Calculated properties

formula; space group; system; theory; remark; electron effective mass m* [mₑ]; experiment
In2Al8P5Sb5; Cm; +4.5% uniaxial strain along [010], other dimensions held; r2SCAN; -; 0.43; -
beta-lithium metagallate; -; uniaxial strain ∥ [010]: -0.5%; PBEsol; -; 0.40; -
SnSiC2; P3m1; +1.5% uniaxial strain along [1-100]; PBEsol; -; 0.39; -
alpha-PbO2-type tin(IV) oxide; -; -; r²SCAN+rVV10; -; 0.21; SnO2 (P42/mnm): electron mass = 0.3 m_e (density-of-states)
zinc-blende AlAs; F-43m; +1.6% biaxial strain in the (110) plane, other dimensions held; PBEsol; doubtful; 0.32; unstrained AlAs (zinc blende, F-43m): electron mass = 0.71 m_e (density-of-states)
LaScSi2O7; C2, #5; -; PBE; -; 2.48; -
PbZn4Te5; R3m, #160; -; PBEsol; doubtful; 0.59; -
La2YAl3O9; Cmmm; +3% biaxial strain in the (001) plane; PBE; -; 0.53; -
hafnium germanate (HfGeO4); P-4m2, #115; -; PBEsol; -; 0.25; -
HfZrSiGeO8; I-4m2; -; PBE; -; 1.49; -
Ge2SeTe; -; two-dimensional (2D) nanosheet; LDA; doubtful; 0.40; -
Sr2SnTiO6; Pmm2, #25; -; PBEsol; -; 1.12; -